Computed values

In at the Σ7 (0001) twist GB in hcp Ru, solute swapped for a Ru atom 3.2 Å from the plane of the boundary, one per 1.33 nm² of boundary area by r²SCAN (remark: this method missed its lab check) → E$_{seg}$ relative to a substitutional site in bulk Ru (negative if bound) 0.14 eV
Ti at the coincidence-site interface formed by Ru(0001) and WC-structure TaN(0001) with N termination, substituting on the most compressed Ru site, one solute atom per 1.01 nm², matched at 16:13 surface cells, rotated by 13.9°, TaN strained by 2.2% and 2.2% by r²SCAN (remark: not checked against measurements; an idealized interface, with no sites tried inside the TaN) → E$_{seg}$ relative to a substitutional site in bulk Ru (negative if bound) -1.78 eV
S at the coincidence boundary between Ru (0001) and trigonal α-quartz SiO$_2$ (0001) terminated by O, 1 solute per 0.82 nm², 13:4 surface unit cell match, twist angle 13.9°, SiO$_2$ strain -0.9% and -0.9% by RPBE (remark: not checked against measurements; an idealized interface, with no sites tried inside the SiO2) → minimum segregation energy over all sites, relative to a substitutional site in bulk Ru (negative if bound) -2.43 eV
Fe at the Ru(0001)/TiN(111) coincidence interface with Ti-terminated TiN, substituting on the most compressed Ru site, one solute atom per 1.01 nm², matched at 16:13 surface cells, rotated by 13.9°, TiN strained by 0.3% and 0.3% by r²SCAN (remark: not checked against measurements; an idealized interface, with no sites tried inside the TiN) → E$_{seg}$ relative to a substitutional site in bulk Ru (negative if bound) -0.16 eV